Calculated properties

crystal & space group & system & theory & remark & thermopower S with 1e+18 carriers/cm³ at 600 K [μV K⁻¹] & thermopower S with 1e+19 carriers/cm³ at 600 K [μV K⁻¹] & thermopower S with 1e+20 carriers/cm³ at 600 K [μV K⁻¹] & thermopower S with 1e+21 carriers/cm³ at 600 K [μV K⁻¹] \\
\hline
Ba₃Si₂P₄ & C2/c & electron carriers & HSE06 + spin-orbit coupling & - & -532 & -337 & -168 & -63 \\
InSb₃S₆ & P2₁/m & mobile holes (h⁺) & r2SCAN + spin-orbit coupling & The undoped crystal's own electrons and holes change the coefficient by 10 μV/K or more up to 10¹⁸ per cm³ at 900 K, and the second set's often at heavier doping and lower temperature too. Those values hang on the gap, and on giving electrons and holes the same relaxation time. r2SCAN usually makes a gap too narrow. HSE06 gives these bands a gap of 1.72 eV & 689 & 491 & 294 & 111 \\
Ca4GeSi & R-3m & electrons & HSE06 + spin-orbit coupling & - & -564 & -368 & -183 & -61 \\
La₂ZnO₄ & Pnma & mobile holes (h⁺) & HSE06 + spin-orbit coupling & - & 776 & 577 & 380 & 189 \\